When the gas-phase dissociation Si(SiH3)Cl3⁻ → SiCl3⁻ + SiH3 is calculated with ωB97M-V//ωB97X-D3(BJ) (remark: not checked against measurements), the ΔE$_{diss}$(0 K) is 0.90 eV.
We ran ωB97M-V//ωB97X-D3(BJ) on cleavage of free ZrCl$_2$(NH$_2$)⁺ into ZrCl$_2$ and NH$_2$ with the charge remaining on ZrCl$_2$ (remark: not checked against measurements) and found that its ΔE$_{diss}$(0 K) is 4.61 eV.
We ran ωB97M-V//ωB97X-D3(BJ) on the Ru(OAc)⁻ + OAc dissociation channel of gas-phase Ru(OAc)$_2$⁻ (remark: not checked against measurements) and found that its ΔE$_{diss}$(0 K) is 4.85 eV.
When the gas-phase dissociation SiHF2Br⁻ → SiHF2 + Br⁻ is calculated with ωB97M-V//ωB97X-D3(BJ) (remark: not checked against measurements), the ΔE$_{diss}$(0 K) is 1.08 eV.
When Br loss from IrCl2Br⁺ to give IrCl2⁺ in the gas phase is calculated with ωB97M-V//ωB97X-D3(BJ) (remark: not checked against measurements; a ground state's spin is unsure), the ΔE$_{diss}$(0 K) is 2.29 eV.
We ran ωB97M-V//ωB97X-D3(BJ) on the gas-phase dissociation GeH3(OMe)⁻ → GeH3⁻ + OCH3 (remark: not checked against measurements; the ion is at best metastable) and found that its ΔE$_{diss}$(0 K) is 1.33 eV.
When cleavage of free CH$_2$FCHF$_2$⁺ into CHF$_2$CH$_2$ and F with the charge retained on the F fragment (parent molecule: 1,1,2-trifluoroethane) is calculated with ωB97M-V//ωB97X-D3(BJ) (remark: not checked against measurements), the ΔE$_{diss}$(0 K) is 10.83 eV.
We ran ωB97M-V//ωB97X-D3(BJ) on F⁻ formation from gas-phase ZrHF$_3$⁻ by neutral loss of ZrHF$_2$ (remark: not checked against measurements) and found that its ΔE$_{diss}$(0 K) is 4.03 eV.
When the separation of the isolated, weakly bound cluster anion NF$_2$Cl⁻ into NF$_2$ and Cl⁻ is calculated with ωB97M-V//ωB97X-D3(BJ) (remark: not checked against measurements), the ΔE$_{diss}$(0 K) is 0.18 eV.
We ran ωB97M-V//ωB97X-D3(BJ) on the gas-phase dissociation SiCpCl3⁺ → SiCl3⁺ + Cp (remark: not checked against measurements) and found that its ΔE$_{diss}$(0 K) is 2.59 eV.
We ran ωB97M-V//ωB97X-D3(BJ) on the gas-phase dissociation InMe(CF3)⁺ → InMe⁺ + CF3 (remark: not checked against measurements) and found that its ΔE$_{diss}$(0 K) is 1.88 eV.
We ran ωB97M-V//ωB97X-D3(BJ) on O⁻ formation from gas-phase SnOBr$_2$⁻ by neutral loss of SnBr$_2$ (remark: not checked against measurements) and found that its ΔE$_{diss}$(0 K) is 3.88 eV.